Computed values

1. Pt2Se3S (space group C2/m, no. 12): MS-PBEl average DOS within approximately ±0.4 eV of the Fermi level 0.233 states/eV per atom
2. Hf6FeGe2 (space group P31m): r²SCAN average DOS within approximately ±0.4 eV of the Fermi level 0.921 states/eV per atom
3. La2AgCu3 (space group Fmmm), Au substituting for Ag, 1 in 6: N12 average DOS within approximately ±0.4 eV of the Fermi level 0.810 states/eV per atom
4. RhPd4Zn5 (space group P4/mmm, no. 123), zinc-site gallium (Ga_Zn) (site 1 of 3), 1 in 20: HSE12s average DOS within approximately ±0.4 eV of the Fermi level 0.214 states/eV per atom
5. Co7Pd2Ni5 (space group P3m1, no. 156): LDA average DOS within approximately ±0.4 eV of the Fermi level 1.364 states/eV per atom, degree of spin polarisation around EF -47.29 %, largest single-site spin moment (m_max) 1.667 μB
6. In5AlN3P3 (space group P3m1): SG4 average DOS within approximately ±0.4 eV of the Fermi level 0.067 states/eV per atom
7. TiGaAl (space group I41/amd), Zr substituting for Ti, 1 in 8: LDA average DOS within approximately ±0.4 eV of the Fermi level 0.444 states/eV per atom
8. YHfIr2 (space group P4/mmm, no. 123), hafnium-site sodium (Na_Hf), 1 in 8: GAM average DOS within approximately ±0.4 eV of the Fermi level 0.497 states/eV per atom